First-principles data

At the PBEsol+DMFT level, Ta5MoSi8 [Amm2] shows a maximum PM-phase persistent d-shell moment of 0.074 μ_B, a largest instantaneous d-shell moment m_inst of 1.717 μ_B and a QP mass enhancement of 1.013.

According to PET-OMat-S (machine-learned potential), Al₂W₃Ti₂Ta [C2, no. 5] has a bulk modulus B of 177 GPa.

At the revTPSS level, ZrCu [Cm, no. 8] (-4.5% strain applied along the [001] axis) shows a computed E_gap of 0.00 eV.

According to LDA, ZnLiBN₂ [I-4m2, no. 119] has a Debye temperature derived from elastic moduli of 405.9 K.

According to PBEsol+DMFT, CrTaGe [P-62m, no. 189] has a computed E_gap of 0.00 eV.

At the HSE06+BSE level, PPbF7 [P-1] shows a lowest direct exciton binding energy of 1.433 eV, a lowest optically allowed excitonic transition energy of 5.853 eV and a 589 nm refractive index with excitonic contributions included of 1.673.

At the HSE06+D3(BJ) level, ordered ZrPtSe₂.₅Te₁.₅ [P3m1, no. 156] ((0001) plane strained biaxially by +2.4%) shows a computed E_gap of 0.00 eV.

At the HSE06 level, 3R-CuYO₂ ((10-10) plane strained biaxially by -1.2%) shows a computed Eg (direct) of 4.030 eV, a strain energy of 4.073 meV/atom and a mean in-plane stress σ∥ (positive = tensile) of -3.325 GPa.

At the r²SCAN+rVV10 level, Ge₃S₂Te₄ [P3m1, no. 156] ((0001) plane strained biaxially by +0.5%) shows a unit-cell edge length a of 3.686 Å, a lattice constant c of 19.53 Å, a mass per unit volume of 5.728 g/cc, a mean NN distance of 2.660 Å, a smallest first-neighbour distance of germanium of 2.499 Å and a maximum first-shell Ge–neighbour separation r_max of 2.783 Å.

At the optB88-vdW+SOC level, Co7Sn [Fm-3m] shows a D(E) averaged from about 0.2 eV below to about 0.2 eV above EF of 1.378 states/eV per atom, a largest local magnetic moment (spin contribution) of 1.679 μ_B and a maximum absolute local orbital moment of 0.084 μ_B.

At the PBEsol level, Sr2P2O5 [Immm] shows an E_f of -2.01 eV atom⁻¹.

According to MACE-MPA-0 (machine-learned potential), CuAgLi₅ [Imm2, no. 44] has an E_f of -0.07 eV atom⁻¹.